| Formula | Case | Theory | Remark | Result |
|---|---|---|---|---|
| Ta at the grain boundary of a Σ3 (110) twist bicrystal of bcc Mo | substituting for Mo, 2.37 solute atoms per nm² | r2SCAN + Landauer transport | this method missed its lab check on pure metals' clean boundaries; the solute hardly binds there; the solute's site lies off the boundary plane; may not be converged | solute contribution to the specific grain boundary resistance 0.048 fΩ m²; AR 0.808 fΩ m²; ⟨R⟩, average electron reflection probability 48.3 %; Landauer–Büttiker conductance per unit area 0.5978 ×10¹⁵ S/m² |
| Sn at the (10-12)[1-210] symmetric tilt grain boundary in hcp Ru | substituting for Ru, 2.92 solute atoms per nm² | r2SCAN + Landauer transport | this method missed its lab check on pure metals' clean boundaries; may not be converged | solute contribution to the specific grain boundary resistance 0.105 fΩ m²; AR 0.649 fΩ m²; ⟨R⟩, average electron reflection probability 53.0 %; Landauer–Büttiker conductance per unit area 0.8171 ×10¹⁵ S/m² |
| Cu at the Σ5 [001] symmetric tilt grain boundary with (210) boundary plane in fcc Ir | substituting for Ir, 3.03 solute atoms per nm² | PBEsol + Landauer transport | the same calculation in r2SCAN missed its lab check on pure metals' clean boundaries; may not be converged | solute contribution to the specific grain boundary resistance 0.271 fΩ m²; AR 0.719 fΩ m²; ⟨R⟩, average electron reflection probability 59.7 %; Landauer–Büttiker conductance per unit area 0.8307 ×10¹⁵ S/m² |
| interstitial O at the (111) twin boundary in MnP-type NiSi | 2.63 solute atoms per nm² | PBEsol + Landauer transport | the same calculation in r2SCAN missed its lab check on pure metals' clean boundaries; may not be converged | solute contribution to the specific grain boundary resistance 0.24 fΩ m²; AR 1.71 fΩ m²; ⟨R⟩, average electron reflection probability 51.5 %; Landauer–Büttiker conductance per unit area 0.3009 ×10¹⁵ S/m² |
| RuAl (CsCl-type) Σ7(321)[-111] STGB with Cl substituted for Al | 1.0 solute atoms per nm² | PBEsol + Landauer transport | the same calculation in r2SCAN missed its lab check on pure metals' clean boundaries; may not be converged | solute contribution to the specific grain boundary resistance 0.11 fΩ m²; AR 1.18 fΩ m²; ⟨R⟩, average electron reflection probability 61.8 %; Landauer–Büttiker conductance per unit area 0.5229 ×10¹⁵ S/m² |
| B substituting for Si at the (131) twin boundary in C54 TiSi2 | 1.37 solute atoms per nm², with a the shortest axis and c the longest | r2SCAN + Landauer transport | this method missed its lab check on pure metals' clean boundaries; may not be converged | solute contribution to the specific grain boundary resistance -0.070 fΩ m²; AR 1.87 fΩ m²; ⟨R⟩, average electron reflection probability 53.9 %; Landauer–Büttiker conductance per unit area 0.2877 ×10¹⁵ S/m² |
| interstitial C at the Σ5 (310)[001] symmetric tilt grain boundary in fluorite CoSi2 | 1.12 solute atoms per nm² | LAK + Landauer transport | the same calculation in r2SCAN missed its lab check on pure metals' clean boundaries; a lower structure may exist; may not be converged | solute contribution to the specific grain boundary resistance 1.05 fΩ m²; AR 3.52 fΩ m²; ⟨R⟩, average electron reflection probability 73.5 %; Landauer–Büttiker conductance per unit area 0.2088 ×10¹⁵ S/m² |
| asymmetric 35.4° Σ27 (1 -4 1)/(-11 -4 5) CSL boundary containing Ni in place of Al in CsCl-type NiAl | lowest arrangement found, 7.66 antisite atoms per nm² | LAK + Landauer transport | the same calculation in r2SCAN missed its lab check on pure metals' clean boundaries; includes any change in the boundary's own structure; may depend on the cell's size | solute contribution to the specific grain boundary resistance 0.26 fΩ m² |
| Ag in fcc Cu (at the Σ5 (001) twist GB) | substituting for Cu, 1.56 solute atoms per nm² | PBEsol + Landauer transport | the same calculation in r2SCAN missed its lab check on pure metals' clean boundaries; may not be converged | solute contribution to the specific grain boundary resistance 0.001 fΩ m²; AR 0.162 fΩ m²; ⟨R⟩, average electron reflection probability 15.2 %; Landauer–Büttiker conductance per unit area 0.9414 ×10¹⁵ S/m² |
| interstitial C at the Σ11 (113)[1-10] symmetric tilt grain boundary in L12 Al3Sc | 1.81 solute atoms per nm² | LAK + Landauer transport | the same calculation in r2SCAN missed its lab check on pure metals' clean boundaries; may not be converged | solute contribution to the specific grain boundary resistance 0.25 fΩ m²; AR 2.03 fΩ m²; ⟨R⟩, average electron reflection probability 53.7 %; Landauer–Büttiker conductance per unit area 0.2645 ×10¹⁵ S/m² |
| F-doped Σ3 (111)[1-10] coherent twin grain boundary of fcc Rh | substituting for Rh, 5.33 solute atoms per nm² | r2SCAN + Landauer transport | this method missed its lab check on pure metals' clean boundaries; may not be converged | solute contribution to the specific grain boundary resistance 0.413 fΩ m²; AR 0.487 fΩ m²; ⟨R⟩, average electron reflection probability 51.9 %; Landauer–Büttiker conductance per unit area 1.065 ×10¹⁵ S/m² |
| Mo-site Cl in the (112)[1-10] symmetric tilt GB of MoSi2 (C11b) | 2.44 solute atoms per nm² | r2SCAN + Landauer transport | this method missed its lab check on pure metals' clean boundaries; may not be converged; sensitive to the cell, as the crystal has few channels | solute contribution to the specific grain boundary resistance -1.4 fΩ m²; AR 13.5 fΩ m²; ⟨R⟩, average electron reflection probability 63.6 %; Landauer–Büttiker conductance per unit area 0.04720 ×10¹⁵ S/m² |